First-principles data

ScHf5 (space group Cm) by r²SCAN → wavelength of the dip in R(λ) 660 nm, dip reflectance 49 %
Ca2TiRh5B2 (space group P4/mbm) by r²SCAN → wavelength of the dip in R(λ) 660 nm, dip reflectance 46 %